Calculated properties

| Compound | Case | Theory | Remark | ¹⁷O NMR quadrupolar coupling parameter C_Q [MHz] |
|---|---|---|---|---|
| a-InGaZnO4 (cooling rate 270 K/ps) | O atom (bonded to 2 In and 2 Zn; 3.23 Å from the defect) at an O vacancy holding two H (charge 0; as two H on metals; the missing O was bonded to 3 Zn; nearest metals Zn at 1.6 Å, Zn at 2.1 Å, Zn at 2.3 Å, Zn at 3.1 Å and In at 3.7 Å) | LAK on r2SCAN geometries | such values missed their lab check; a learned potential made the glass | -1.63 |